Task: estimate the DFT-PBEsol result for wurtzite AlN with Mg on 16.7% of the cation sites and Ge on 16.7% of the cation sites (stress-free, one quasi-random Al32Mg8Ge8N48 cell).
Answer: static dielectric constant perpendicular to c at fixed strain 8.83 and clamped static relative permittivity along the c axis 10.17

Task: estimate the DFT-r2SCAN result for wurtzite Al0.75Sc0.25N with substitutional Ca on 6.25% of cations, charge-compensated by N vacancies on 2.08% of the N sublattice (cell and ions relaxed to zero stress, single Al33Sc12Ca3N47 SQS cell).
Answer: static dielectric constant perpendicular to c at fixed strain 9.71 and clamped static relative permittivity along the c axis 14.75

Q: What does DFT-HSE06 give for calcium- and titanium-codoped wurtzite GaN, with 12.5% and 12.5% of cation sites occupied, respectively (cell and ions relaxed to zero stress, single Ga36Ca6Ti6N48 SQS cell) (remark: not checked against measurements)?
A: The static dielectric constant perpendicular to c at fixed strain is 10.88 and the clamped static relative permittivity along the c axis is 12.49.

Q: What does DFT-PBEsol give for w-GaN:Y with Y at 4.17% of cation sites (cell and ions relaxed to zero stress, single Ga46Y2N48 SQS cell) (remark: not checked against measurements)?
A: The static dielectric constant perpendicular to c at fixed strain is 10.42 and the clamped static relative permittivity along the c axis is 11.62.